Simulation summary

transition-state theory on r²SCAN+rVV10 gives the reaction [C5H4N]* + Ru(tmm)(CO)3 → [C5H4N]Ru(tmm)(CO)2* + CO (Ru(tmm)(CO)3 = tricarbonyl(trimethylenemethane)ruthenium) at a full inhibitor layer of pyridine (bound by pyridine → C5H4N* + ½ H2; 4.7 per nm²), less one molecule per cell, on clean Cu(111) surface (A = 1.48 nm², P = 10 Pa) (remark: not checked against measurements; from a constrained structure, not a true saddle; with estimated vibrations) a log10 of the prefactor of the reaction from the adsorbed state in s⁻¹ (250 °C) of 12.6 and a log10 of the rate constant of the reaction from the adsorbed state in s⁻¹ (250 °C) of -18.2. transition-state theory on r²SCAN+rVV10 gives the reaction O-H* + Hf(NMe2)4 → O-Hf(NMe2)3* + HNMe2 (Hf(NMe2)4 = tetrakis(dimethylamido)hafnium) at a full inhibitor layer of benzoic acid (bound by PhCOOH + OH* → C7H5O2* + H2O; 5.0 per nm²) on amorphous HfO2 with 6.7×10¹⁴ OH/cm² (A = 1.19 nm², P = 10 Pa) (remark: not checked against measurements; from a constrained structure, not a true saddle; one patch of a glass that a learned potential made; with estimated vibrations) a log10 of the prefactor of the reaction from the adsorbed state in s⁻¹ (250 °C) of 9.9 and a log10 of the rate constant of the reaction from the adsorbed state in s⁻¹ (250 °C) of -74.4.